Computed values

With LDA, we obtain for the vanadium tin platinum selenide VSnPtSe6 (P3m1, no. 156) (remark: doubtful: it includes the strain energy of another functional's geometry) a formation energy per atom of -0.40 eV per atom.
With LDA, we obtain for SrGeF2I2 (R-3m, no. 166) a formation energy per atom of -1.95 eV per atom.
With GGA-PBE, we obtain for ordered Zr0.75Ti0.25Fe2 (R3m, no. 160) a formation energy per atom of -0.29 eV per atom.
Calculations on ordered SnSSe0.5Te0.5 (P3m1, no. 156) with SCAN (remark: doubtful: it includes the strain energy of another functional's geometry) yield a formation energy per atom of -0.27 eV per atom.
With optB88-vdW, we obtain for the vanadium molybdenum nitride VMoN2 (P-6m2, no. 187) a formation energy per atom of -0.96 eV per atom.
Calculations on ordered InAl0.75Ga0.25S3 (R3, no. 146) with r2SCAN+D3(BJ) yield a formation energy per atom of -0.98 eV per atom.
With GGA-PBE, we obtain for intermetallic Ru2PtNi9 (P4/mmm, no. 123) a formation energy per atom of 0.07 eV per atom.
With PET-MAD-S 1.6 (machine-learned potential), we obtain for Pt4Sn3Si3 (P-6m2) a formation energy per atom of -0.41 eV per atom.
Calculations on MgTiCo6C2 (P4/mmm) with GGA-PBE (remark: doubtful: it includes the strain energy of another functional's geometry) yield a formation energy per atom of -0.20 eV per atom.
Calculations on the tin iron tantalum oxide Sn2FeTaO6 (P4/mmm, no. 123) with LAK (remark: not the ground state; doubtful: it includes the strain energy of another functional's geometry) yield a formation energy per atom of -1.97 eV per atom.
Calculations on the tungsten vanadium rhenium sulfide WV2ReS8 (Pmm2, no. 25) with MACE-MPA-0 (machine-learned potential) (remark: doubtful: it includes the strain energy of another functional's geometry) yield a formation energy per atom of -0.72 eV per atom.
Calculations on ordered InAs0.6Sb0.4 (C2, no. 5) with PBE+D3 (remark: doubtful: it includes the strain energy of another functional's geometry) yield a formation energy per atom of -0.19 eV per atom.
With GGA-PBE, we obtain for the indium gallium oxide InGaO3 (R32, no. 155) a formation energy per atom of -1.65 eV per atom.
Calculations on the chromium titanium hafnium nitride CrTiHfN3 (P3m1, no. 156) with GGA-PBE yield a formation energy per atom of -1.29 eV per atom.
With GGA-PBEsol, we obtain for the strontium lead titanium oxide SrPbTi2O6 (I-42m, no. 121) a formation energy per atom of -2.84 eV per atom.
With GGA-PBEsol, we obtain for the hafnium tungsten silicide HfWSi4 (P2/c, no. 13) a formation energy per atom of -0.46 eV per atom.